When melt-quenched amorphous SiAsSe (atomic ratio Si:As:Se = 11.5:37:51.5) is calculated with HSE06 hybrid DFT (remark: a learned potential made the glass), the computed band gap excluding tail states is 2.34 eV. We ran r2SCAN with HSE06's shift on melt-quenched amorphous Si–Mg–O (24.5 at.% Si, 13.2 at.% Mg and 62.3 at.% O) (remark: a learned potential made the glass) and found that its computed Tauc gap energy ET is 6.26 eV and its refractive index at 633 nm is 1.557. When melt-quenched amorphous Al–Zr–Hf–O–N (27.5 at.% Al, 11.4 at.% Zr, 3.4 at.% Hf, 31.8 at.% O and 26 at.% N) is calculated with r2SCAN with HSE06's shift (remark: a learned potential made the glass), the computed Tauc gap energy ET is 3.67 eV and the refractive index at 633 nm is 2.123. When melt-quenched amorphous Si–Ca–K–O (25.7 at.% Si, 9.5 at.% Ca, 2.6 at.% K and 62.2 at.% O) is calculated with r2SCAN+rVV10 (remark: a learned potential made the glass), the gravimetric density is 2.496 g cm⁻³, the elastic modulus is 62.8 GPa, the mean number of nearest neighbours around a cation is 4.63, the average bond distance is 1.977 Å and the ΔEf is -3.05 eV atom⁻¹. When melt-quenched amorphous Ga–Zr–O (33 at.% Ga, 5.8 at.% Zr and 61.2 at.% O) is calculated with r2SCAN meta-GGA (remark: a learned potential made the glass), the DC dielectric constant is 12.3. We ran r2SCAN meta-GGA on melt-quenched amorphous Ta–Te–O (26.3 at.% Ta, 2.6 at.% Te and 71.1 at.% O) (remark: a learned potential made the glass) and found that its DC dielectric constant is 18.4. We ran r2SCAN meta-GGA on amorphous Ge44As24Se32 (remark: a learned potential made the glass) and found that its DC dielectric constant is 16.8. When melt-quenched amorphous Al–Si–Ti–O (23.9 at.% Al, 7.8 at.% Si, 5.6 at.% Ti and 62.7 at.% O) is calculated with r2SCAN meta-GGA (remark: a learned potential made the glass), the DC dielectric constant is 8.70. When melt-quenched amorphous Zn–In–W–O (19.7 at.% Zn, 12.2 at.% In, 7.5 at.% W and 60.6 at.% O) is calculated with r2SCAN+rVV10 (remark: a learned potential made the glass), the gravimetric density is 6.372 g cm⁻³, the elastic modulus is 78.9 GPa, the mean number of nearest neighbours around a cation is 4.84, the average bond distance is 2.018 Å and the ΔEf is -1.82 eV atom⁻¹. We ran r2SCAN with HSE06's shift on melt-quenched amorphous GeAsSeS (atomic ratio Ge:As:Se:S = 8:39:46:7) (remark: a learned potential made the glass; this method failed a lab check: Tauc gap, between like materials) and found that its computed Tauc gap energy ET is 1.49 eV. When melt-quenched amorphous In–Ga–Ge–O (24.7 at.% In, 6.9 at.% Ga, 6.9 at.% Ge and 61.4 at.% O) is calculated with r2SCAN with HSE06's shift (remark: a learned potential made the glass), the refractive index at 633 nm is 2.033. We ran r2SCAN with HSE06's shift on melt-quenched amorphous In–Zn–W–O (28.3 at.% In, 7.5 at.% Zn, 3.5 at.% W and 60.6 at.% O) (remark: a learned potential made the glass) and found that its computed Tauc gap energy ET is 2.64 eV and its refractive index at 633 nm is 2.112. When melt-quenched amorphous Si–Ba–Ge–O (25.8 at.% Si, 6 at.% Ba, 3.5 at.% Ge and 64.7 at.% O) is calculated with r2SCAN with HSE06's shift (remark: a learned potential made the glass), the computed Tauc gap energy ET is 6.17 eV and the refractive index at 633 nm is 1.557. When melt-quenched amorphous Hf–Al–O–N (32.9 at.% Hf, 4.9 at.% Al, 40.4 at.% O and 21.8 at.% N) is calculated with r2SCAN with HSE06's shift (remark: a learned potential made the glass), the computed Tauc gap energy ET is 3.54 eV and the refractive index at 633 nm is 2.316. We ran r2SCAN meta-GGA on melt-quenched amorphous Hf–Zr–O–N (21.2 at.% Hf, 13 at.% Zr, 60.5 at.% O and 5.3 at.% N) (remark: a learned potential made the glass) and found that its DC dielectric constant is 21.7. We ran r2SCAN meta-GGA on melt-quenched amorphous SiBN:H (41 at.% Si, 7 at.% B, 9 at.% N and 43 at.% H, density 1.956 g/cm³) (remark: a learned potential made the glass) and found that its DC dielectric constant is 9.29. When melt-quenched amorphous Si31.7Ge1.7O66.7 is calculated with r2SCAN with HSE06's shift (remark: a learned potential made the glass), the computed Tauc gap energy ET is 7.33 eV and the refractive index at 633 nm is 1.448. When melt-quenched amorphous Si–Al–La–B–O–N (22.1 at.% Si, 10.6 at.% Al, 5.7 at.% La, 2.5 at.% B, 32.5 at.% O and 26.6 at.% N) is calculated with r2SCAN meta-GGA (remark: a learned potential made the glass), the DC dielectric constant is 10.1. When amorphous Al87Ba13 oxynitride with 38% N is calculated with r2SCAN+rVV10 (remark: a learned potential made the glass), the gravimetric density is 3.600 g cm⁻³, the elastic modulus is 142 GPa, the mean number of nearest neighbours around a cation is 4.65, the average bond distance is 2.067 Å and the ΔEf is -2.45 eV atom⁻¹. We ran r2SCAN with HSE06's shift on melt-quenched amorphous Ta–Te–O (14 at.% Ta, 17.1 at.% Te and 69 at.% O) (remark: a learned potential made the glass) and found that its computed Tauc gap energy ET is 3.85 eV and its refractive index at 633 nm is 2.105. When melt-quenched amorphous Ga–Sn–O (34.8 at.% Ga, 4.3 at.% Sn and 60.9 at.% O) is calculated with r2SCAN meta-GGA (remark: a learned potential made the glass), the DC dielectric constant is 11.7. When amorphous Sn39In34W15Zr12 oxide is calculated with r2SCAN with HSE06's shift (remark: a learned potential made the glass), the computed Tauc gap energy ET is 3.47 eV and the refractive index at 633 nm is 2.067. When melt-quenched amorphous GeTeSe (atomic ratio Ge:Te:Se = 30:59:11) is calculated with r2SCAN meta-GGA (remark: a learned potential made the glass), the DC dielectric constant is 23.2. We ran r2SCAN with HSE06's shift on melt-quenched amorphous Hf–Zr–Y–O (17.8 at.% Hf, 11.3 at.% Zr, 5.1 at.% Y and 65.8 at.% O) (remark: a learned potential made the glass) and found that its computed Tauc gap energy ET is 5.23 eV and its refractive index at 633 nm is 2.098. When amorphous Co71Si19P10 is calculated with r2SCAN meta-GGA (remark: a learned potential made the glass), the gravimetric density is 7.645 g cm⁻³, the mean coordination number is 12.0, the average bond distance is 2.485 Å and the ΔEf is -0.172 eV atom⁻¹. When melt-quenched amorphous Hf28.7Si4.7O66.7 is calculated with r2SCAN meta-GGA (remark: a learned potential made the glass), the DC dielectric constant is 15.9. We ran r2SCAN with HSE06's shift on melt-quenched amorphous GeTeSe (atomic ratio Ge:Te:Se = 23:44:33) (remark: a learned potential made the glass; this method failed a lab check: Tauc gap, between like materials) and found that its computed Tauc gap energy ET is 0.774 eV. We ran r2SCAN with HSE06's shift on melt-quenched amorphous Al–Ba–Zr–O (22.2 at.% Al, 10.1 at.% Ba, 8.1 at.% Zr and 59.6 at.% O) (remark: a learned potential made the glass) and found that its computed Tauc gap energy ET is 5.51 eV and its refractive index at 633 nm is 1.774. We ran HSE06 hybrid DFT on melt-quenched amorphous GeSiSbTeSe (atomic ratio Ge:Si:Sb:Te:Se = 14:17:25:9.2:34.8) (remark: a learned potential made the glass) and found that its computed band gap excluding tail states is 1.62 eV. When amorphous As35Sb25S24Se16 is calculated with r2SCAN meta-GGA (remark: a learned potential made the glass), the DC dielectric constant is 18.4. We ran r2SCAN+rVV10 on melt-quenched amorphous Sn–Ga–Hf–O (23.3 at.% Sn, 8.7 at.% Ga, 2.8 at.% Hf and 65.2 at.% O) (remark: a learned potential made the glass) and found that its gravimetric density is 6.599 g cm⁻³, its elastic modulus is 125 GPa, its mean number of nearest neighbours around a cation is 5.69, its average bond distance is 2.039 Å and its ΔEf is -1.96 eV atom⁻¹. We ran r2SCAN with HSE06's shift on melt-quenched amorphous Al–Zr–Hf–Y–O–N (24.9 at.% Al, 11 at.% Zr, 4.2 at.% Hf, 2.1 at.% Y, 31.2 at.% O and 26.6 at.% N) (remark: a learned potential made the glass) and found that its computed Tauc gap energy ET is 3.64 eV and its refractive index at 633 nm is 2.191.